Simulation summary

DFT-r2SCAN predicts that MnCu47Sn16 intermetallic (Cm) (remark: the magnetic order is undecided) has a total magnetic moment per atom of 0.06 μB per atom. r2SCAN+D4 gives niobium triselenide (NbSe3) (P21/m) a total magnetic moment per atom of 0.00 μB per atom. DFT-r2SCAN predicts that the titanium niobium carbide TiNb3C4 (R-3m) has a total magnetic moment per atom of 0.00 μB per atom. r2SCANh gives the copper magnesium mercury oxide CuMg7Hg8O16 (C2/m) (remark: the magnetic order is undecided) a total magnetic moment per atom of 0.03 μB per atom. DFT-r2SCAN gives Rh6AgGa5 intermetallic (Cmmm) a total magnetic moment per atom of 0.00 μB per atom. DFT-r2SCAN gives the titanium tantalum carbide TiTa2C3 (Immm) a total magnetic moment per atom of 0.00 μB per atom. r2SCAN+rVV10 gives Mg2Rh intermetallic (I4/mmm) a total magnetic moment per atom of 0.00 μB per atom. r2SCAN+rVV10 gives Bi8ZrAs7S24 (P1) a total magnetic moment per atom of 0.00 μB per atom. DFT-r2SCAN gives AgSi29N40 (Pm) a total magnetic moment per atom of 0.04 μB per atom. DFT-r2SCAN gives magnesium metaniobate (MgNb2O6) (C2/m) a total magnetic moment per atom of 0.00 μB per atom. r2SCAN+rVV10 gives the silver indium phosphide AgIn31P32 (P-43m) a total magnetic moment per atom of 0.00 μB per atom. r2SCAN+rVV10 predicts that Ag8Cu8Zn7ZrSn8Se32 (I-4) has a total magnetic moment per atom of 0.00 μB per atom.